HfO2(-111) (monoclinic, fluorinated surface, 18.3 F/nm²), reaction Hf(OH)2* + F* + H2O(g) → Hf(OH)3* + HF(g) at a top Hf atom (originally bonded to 6 F; already out on the surface, 6.3 Å from its lattice site), with surface reconstruction, 1.31 nm² surface cell
functional: rev-vdW-DF2//r2SCAN+rVV10
remark: not checked against measurements; includes a rearrangement of the surface; the surface has many rebuilt forms, and lower ones may exist; the surface is metastable, as it has a lower form
reaction energy of the ligand uptake step: -0.03 eV

rutile TiO2 (P42/mnm), Os on Ti's site, net spin 1 μB at charge -1 and 0 μB at charge -2
functional: DFT-r2SCAN
remark: the spin is unsure; depends on the cell's size; this method missed its lab check
(1-/2-) charge transition level above the VBM: 2.08 eV
(1-/2-) charge transition level below the CBM: 0.14 eV

a single Ag adatom on Rh(111) under 3% of biaxial compression
functional: transition-state theory on PBEsol
remark: not checked against measurements
single-path hopping rate in the most favorable direction at 25 °C: 6e+10 s⁻¹

monoclinic HfO2, Y_Hf-N_O complex, charge -1, spin 1/2, on the O site with 4 Hf at a mean 2.20 Å, about C1 symmetry, nucleus: Y with 6 O at 2.14 to 2.32 Å and 1 N at 2.45 Å, part of the defect, 2.45 Å from the atom with the most spin
functional: DFT-HSE06
remark: this charge is never the stable one
site spin magnetisation (Voronoi-cell integration): 0.034 electrons
local s-channel spin population (PAW-sphere projection): 0.003 electrons
local p-channel spin population (PAW-sphere projection): 0.028 electrons
d contribution to the site's PAW-sphere spin magnetisation: 0.030 electrons
f-electron spin density integrated over the atomic PAW sphere: 0.007 electrons

gas-phase ion-pair formation e⁻ + FeCpH(CO) → FeCp(CO)⁺ + H⁻ + e⁻
functional: CCSD(T)//ωB97X-D3(BJ)
remark: not checked against measurements; some of this molecule's thresholds have a large triples correction; a ground state's spin is unsure
0 K thermochemical limit for the reaction: 8.74 eV

C (Fd-3m), Ge on C's site next to interstitial C, charge -1, spin 1/2, about Cs symmetry, nucleus: C with 4 C at 1.50 to 1.56 Å, 2.17 Å from the atom with the most spin, mean of 2 alike
functional: DFT-HSE06
isotropic ¹³C hyperfine coupling constant: 43.7 MHz
dipolar ¹³C hyperfine coupling constant T (A∥ = a_iso + 2T): 3.71 MHz
site spin magnetisation (Voronoi-cell integration): 0.033 electrons
local s-channel spin population (PAW-sphere projection): 0.006 electrons
local p-channel spin population (PAW-sphere projection): 0.015 electrons

the gas-phase protolysis In(CH3)F2 + HF → InF3 + CH4
functional: transition-state theory with Eckart tunneling on ωB97M-V//ωB97X-D3(BJ)
remark: this method missed its lab check on rates
log10 of the high-pressure-limit rate constant (cm³ molecule⁻¹ s⁻¹) at 100 °C: -21.4
log10 of the high-pressure-limit rate constant (cm³ molecule⁻¹ s⁻¹) at 200 °C: -19.7
log10 of the high-pressure-limit rate constant (cm³ molecule⁻¹ s⁻¹) at 300 °C: -18.5
log10 of the high-pressure-limit rate constant (cm³ molecule⁻¹ s⁻¹) at 400 °C: -17.7

reaction Ru(CH3)Cp(CO)2* → Ru(cyclo[CCHCHCHCH])(CH3)(CO)2* + H* on Ru(0001) precovered with 6.3 CH3 per nm², supercell area of 1.59 nm²
functional: harmonic transition-state theory on RPBE//rev-vdW-DF2
remark: the layer rearranges into a higher form than its reference, and a lower one may exist; the search may have missed a lower arrangement of the layer; may be too fast, as any rise to the separated fragments isn't counted; the reactant is unbound in this method, so this means little
log10 of the forward rate constant in s⁻¹ at 200 °C: 6.4
log10 of the forward rate constant in s⁻¹ at 300 °C: 7.6
log10 of the forward rate constant in s⁻¹ at 400 °C: 8.4

amorphous ternary oxide containing indium and gallium in a mole ratio of 1 to 1, O atom (bonded to 3 In and 1 Ga; 2.80 Å from the defect) at an O vacancy holding one H (charge -1; as H on metal; the missing O was bonded to 3 In and 1 Ga; nearest metals Ga at 1.5 Å, In at 2.4 Å, In at 2.4 Å, In at 2.5 Å and Ga at 3.6 Å)
functional: DFT-r2SCAN
remark: such values missed their lab check; a learned potential made the glass; it may ionize in a larger cell; metals trap two of the electrons, and in HSE06 such forms are almost never as stable as charge +1
oxygen-17 quadrupolar coupling C_Q: -2.02 MHz
asymmetry parameter η of the electric field gradient tensor: 0.50

the reaction Ni(EtCp)2* → Ni(EtCp)* + (EtCp)* on Ni(111)
functional: harmonic transition-state theory on RPBE//rev-vdW-DF2
remark: only an estimate, as no saddle converged
log10 kb (s⁻¹ per site, unit coverages) at 300 °C: -8.3
log10 γ at 300 °C, γ = reaction probability per gas-surface collision: -16.7

α-quartz O2Si, Sn_Si-Al_Si complex, charge +1, spin 1, about C1 symmetry, nucleus: O with 1 Si at 1.60 Å and 1 Al at 1.67 Å, 2.74 Å from the atom with the most spin
functional: DD-PBE0 on HSE06 geometries
remark: HSE06, which gave the structure, may spread the hole too far
¹⁷O hyperfine coupling (Axx + Ayy + Azz)/3: -2.63 MHz
anisotropic part b of the ¹⁷O hyperfine interaction (A∥ = a_iso + 2b): -3.26 MHz
¹⁷O nuclear quadrupole coupling e²Qq/h: -3.71 MHz
site spin magnetisation (Voronoi-cell integration): 0.048 electrons

Mo3Si (Pm-3n), Bi migration by the vacancy mechanism, on Mo's site, paired with a vacancy of Mo
functional: RPBE on r2SCAN geometries
remark: the same calculation in r2SCAN missed its lab check; an upper bound
activation energy of diffusion at a fixed vacancy concentration: 1.35 eV

F-43m BAs with [Ge_As] = 1.1×10²¹ cm⁻³ (3.12% of As sites), periodic dopants in charge state q = 0, undoped lattice parameters from r2SCAN, w/o SOC
functional: DFT-r2SCAN
remark: not checked against measurements
number of valence-band holes per acceptor: 1

an N dangling bond (backed by two Si) with added F near the interface of Si3N4 on the polar faces of Al0.25Ga0.75N, 4.6 Å into the amorphous Si3N4 from interface 2, the N face, (000-1), of Al0.25Ga0.75N against Si3N4
functional: DFT-HSE06
remark: one site in one model; the site was built around H, so may be tight; a lower structure may be missing; the passivant doesn't stay bonded at the defect; the defect moves or rebonds away from this site; not checked against measurements
energy gained by binding F, relative to interstitial F 4.7 Å into a-Si3N4, for EF at the Al0.25Ga0.75N conduction-band edge: -1.75 eV

β-Si3N4(0001) with 6.0 NH2 and 6.0 NH per nm², Si atom (in Cl4Si2; bonded to 3 Cl and Si) of the adsorbed product of the step N-Si(SiCl3)Cl2* + H → N-Si(SiCl3)Cl* + HCl (earlier: Si2Cl6 binds at N-H and loses Cl as HCl; SiCl3 = trichlorosilyl), coverage 0.67 per nm²
functional: HSE06 ΔSCF on r2SCAN+rVV10 geometries
remark: its lab check passed, but had no case like this; the product may have lower forms
EB(Si 2p3/2) (adsorbate-free surface E_vac = 0, calibrated to one experimental line): 107.20 eV
EB(Si 2p3/2) − EB(substrate Si 2p3/2): 2.53 eV

Al(N(CH3)2)3 adsorbed on Al-terminated θ-CuAl2(001) precovered with 3.8 N(CH3)2 per nm², supercell area of 1.83 nm²
functional: optB88-vdW//rev-vdW-DF2
remark: a rough estimate, and no saddle
ΔE_pen of the molecule through the layer, relative to the free gas-phase molecule: 0.36 eV